First-principles data

Task: estimate the r2SCAN result for Sn at the (11-22)[1-100] symmetric tilt grain boundary of hcp Ru (substituting for Ru 1.2 Å from the boundary plane, one solute atom per 0.95 nm²) (remark: this method missed its lab check).
Answer: segregation energy from substitutional solution in bulk ruthenium (negative when the solute is bound) -0.27 eV